1. HfCu in Pm-3m: GGA-PBE V/N 17 Å³/atom
2. Cs2TlCuF6 in Cmmm: r²SCAN formation energy -2.4 eV/atom
3. KCuSe in P63/mmc: LAK calculated LAK direct–fundamental gap difference 0.00 eV
4. ScHfTi in P63/mmc: GGA-PBEsol formation energy 0.1 eV/atom
5. BaAlH3 in P21/m: r²SCAN ρ_calc 3.47 g/cm^3, energy above the convex hull of competing phases 55 meV/atom, cohesive energy 2.97 eV/atom
6. Mn7O6Cl2 in P2: r2SCAN+U ρ_calc 3.85 g/cm^3, energy above the convex hull of competing phases 85 meV/atom
7. TiBH in P63/mmc: GGA-PBE magnetic moment 0.0 μB/atom
8. Li2InAlTe4 in I-4: HSEsol V/N 31 Å³/atom
9. In2SiCl6 in Fm-3m: DD-RSH-CAM with spin-orbit coupling calculated energy band gap 3.7 eV
10. Ti2O3 in C2/m: r2SCAN+U maximum on-site magnetic moment 0.65 μB, magnetization 0.00 T
11. BeP2O5F2 in I213: r2SCAN+rVV10 V/N 27 Å³/atom
12. BiMg2AlS5 in P3m1: r²SCAN calculated energy band gap 2.2 eV
13. CuFeF6 in R-3: r2SCAN+U calculated energy band gap 1.8 eV
14. ordered CdSe0.5S0.5 in Pmc21: HSE formation energy -0.8 eV/atom
15. ordered GeSe0.5S1.5 in C2: r2SCANh calculated direct band gap 3.42 eV, ρ_calc 3.53 g/cm^3, energy above the convex hull of competing phases 10 meV/atom
16. Fe3Ir4Al in P-3m1: r²SCAN formation energy -0.4 eV/atom